Computed values

[ωB97M-V/SMD//B3LYP-D4 with 12 explicit outer waters and a learned potential's vibrations] the aqueous conversion of [ZrF(OH)2(H2O)4]⁺ (pentagonal bipyramidal, singlet) to [ZrF(OH)2(H2O)3]⁺ (octahedral, singlet), balanced by liquid water (remark: not checked against measurements; unsure by about 10 kJ/mol): standard Gibbs energy change at 25 °C = 6.0 kJ/mol
[ωB97M-V/SMD//B3LYP-D4 with no outer waters] the aqueous conversion of [Zr(C3H4O3)(OH)2(H2O)3] (distorted pentagonal bipyramidal, singlet, ligand bound by 1 alcohol O and 1 carboxyl O) to [Zr(C3H4O3)(OH)2(H2O)2] (octahedral, singlet, ligand bound by 1 alcohol O and 1 carboxyl O), balanced by liquid water; ligand, in any protonation state: L-lactate (remark: not checked against measurements): standard Gibbs energy change at 25 °C = -9.7 kJ/mol
[ωB97M-V/SMD//B3LYP-D4 with no outer waters] aqueous conversion of [Mg(HO2)(OH)(H2O)3] (trigonal bipyramidal, singlet, ligand bound by 1 O, protonated at O) to [Mg(HO2)(OH)(H2O)2] (trigonal bipyramidal, singlet, ligand bound by 1 O and 1 OH, protonated at coordinated O), balanced by liquid water; ligand, in any protonation state: peroxide (remark: not checked against measurements): standard Gibbs energy change at 25 °C = 1.4 kJ/mol
[PBE0-D3(BJ)/SMD//B3LYP-D4 with no outer waters] aqueous conversion of [Pb(HO2)(OH)(H2O)2] (distorted seesaw, singlet, ligand bound by 1 O, protonated at O) to [Pb(H2O2)(OH)2] (trigonal pyramidal, singlet, ligand bound by 1 OH, protonated at O and coordinated O), balanced by liquid water; ligand, in any protonation state: peroxide (remark: not checked against measurements): standard Gibbs energy change at 25 °C = -2.4 kJ/mol
[PBE0-D3(BJ)/SMD//B3LYP-D4 with no outer waters] aqueous conversion of [ZrF3(H2O)5]⁺ (distorted square antiprismatic, singlet) to [ZrF3(H2O)3]⁺ (octahedral, singlet), atom balance closed with H2O(liq) (remark: not checked against measurements): standard Gibbs energy change at 25 °C = -21.9 kJ/mol
[r2SCAN-D4/SMD//B3LYP-D4 with no outer waters] aqueous conversion of [CoCl4(OH)]²⁻ (trigonal bipyramidal, quintet) to [CoCl4(OH)(H2O)]²⁻ (octahedral, singlet), atom balance closed with H2O(liq) (remark: not checked against measurements): standard Gibbs energy change at 25 °C = 42.9 kJ/mol
[ωB97M-V/SMD//B3LYP-D4 with 12 explicit outer waters and a learned potential's vibrations] aqueous conversion of [VO(C6H5O2)(OH)(H2O)2]⁺ (octahedral, singlet, ligand bound by 1 phenolic O and 1 phenolic OH, protonated at coordinated phenolic O) to [VO(C6H5O2)(OH)(H2O)3]⁺ (octahedral, singlet, ligand bound by 1 phenolic O, protonated at phenolic O), balanced by liquid water; ligand, in any protonation state: catecholate (remark: not checked against measurements; unsure by about 10 kJ/mol): standard Gibbs energy change at 25 °C = 23.0 kJ/mol
[LC-ωPBE-D3(BJ)/SMD//B3LYP-D4 with no outer waters] aqueous conversion of [In(NH3)2(OH)(H2O)3]²⁺ (distorted octahedral, singlet) to [In(NH3)2(OH)(H2O)2]²⁺ (trigonal bipyramidal, singlet), atom balance closed with H2O(liq) (remark: not checked against measurements): standard Gibbs energy change at 25 °C = 4.2 kJ/mol
[LC-ωPBE-D3(BJ)/SMD//B3LYP-D4 with no outer waters] aqueous conversion of [Si(C2H3O2)(OH)4]⁻ (trigonal bipyramidal, singlet, ligand bound by 1 carboxyl O) to [SiO(C2H3O2)(OH)2]⁻ (tetrahedral, singlet, ligand bound by 1 carboxyl O), balanced by liquid water; ligand, in any protonation state: acetate (remark: not checked against measurements): standard Gibbs energy change at 25 °C = 12.1 kJ/mol
[r2SCAN-D4/SMD//B3LYP-D4 with no outer waters] aqueous conversion of [Co(H2PO4)(H2O)5]⁺ (octahedral, quartet, ligand bound by 1 phosphoryl O, protonated at phosphoryl O ×2) to [Co(H2PO4)(H2O)4]⁺ (trigonal bipyramidal, quartet, ligand bound by 1 phosphoryl O, protonated at phosphoryl O ×2), balanced by liquid water; ligand, in any protonation state: phosphate (remark: not checked against measurements): standard Gibbs energy change at 25 °C = 23.3 kJ/mol
[ωB97M-V/SMD//B3LYP-D4 with no outer waters] aqueous conversion of [SnF(H2O)3]⁺ (distorted seesaw, singlet) to [SnF(H2O)2]⁺ (trigonal pyramidal, singlet), atom balance closed with H2O(liq) (remark: not checked against measurements): standard Gibbs energy change at 25 °C = 3.0 kJ/mol
[r2SCAN-D4/SMD//B3LYP-D4 with no outer waters] aqueous conversion of [In(N2H5)(OH)(H2O)4]³⁺ (octahedral, singlet, ligand bound by 1 amine N, protonated at amine N) to [In(N2H4)(H2O)6]³⁺ (pentagonal bipyramidal, singlet, ligand bound by 1 amine N), balanced by liquid water; ligand, in any protonation state: hydrazine (remark: not checked against measurements): standard Gibbs energy change at 25 °C = 14.1 kJ/mol
[PBE0-D3(BJ)/SMD//B3LYP-D4 with no outer waters] aqueous conversion of [In(NO3)3(H2O)3] (octahedral, singlet, ligand bound by 3 O) to [In(NO3)3(H2O)2] (pentagonal bipyramidal, singlet, ligand bound by 5 O), balanced by liquid water; ligand, in any protonation state: nitrate (remark: not checked against measurements): standard Gibbs energy change at 25 °C = 2.8 kJ/mol
[PBE0-D3(BJ)/SMD//B3LYP-D4 with no outer waters] aqueous conversion of [Ru(HPO4)(H2O)5]⁺ (octahedral, doublet, ligand bound by 1 phosphoryl O, protonated at phosphoryl O) to [Ru(H2PO4)(OH)(H2O)4]⁺ (octahedral, doublet, ligand bound by 1 phosphoryl O, protonated at phosphoryl O ×2), balanced by liquid water; ligand, in any protonation state: phosphate (remark: not checked against measurements): standard Gibbs energy change at 25 °C = -7.8 kJ/mol
[LC-ωPBE-D3(BJ)/SMD//B3LYP-D4 with no outer waters] aqueous conversion of [Ag(C2H7NO)(H2O)]⁺ (distorted T-shaped, singlet, ligand bound by 1 alcohol OH and 1 amine N, protonated at coordinated alcohol O) to [Ag(C2H7NO)(H2O)]⁺ (linear, singlet, ligand bound by 1 amine N, protonated at alcohol O), ligand, in any protonation state: ethanolamine (remark: not checked against measurements): standard Gibbs energy change at 25 °C = 2.0 kJ/mol
[r2SCAN-D4/SMD//B3LYP-D4 with no outer waters] aqueous conversion of [Co(C6H5O7)(OH)(H2O)2]²⁻ (distorted octahedral, quartet, ligand bound by 1 alcohol OH and 2 carboxyl O, protonated at coordinated alcohol O) to [Co(C6H5O7)(OH)(H2O)]²⁻ (trigonal bipyramidal, quartet, ligand bound by 1 alcohol OH and 2 carboxyl O, protonated at coordinated alcohol O), balanced by liquid water; ligand, in any protonation state: citrate (remark: not checked against measurements): standard Gibbs energy change at 25 °C = -6.6 kJ/mol